Computed values

Crystal, Symmetry, System, Theory, Density of states N(E) averaged over approximately EF ± 0.4 eV [states/eV per atom]
HfZrTi2N4, Cmmm, "Pb_Hf defect, substituted fraction x = 1/4", GGA-PBE, 0.414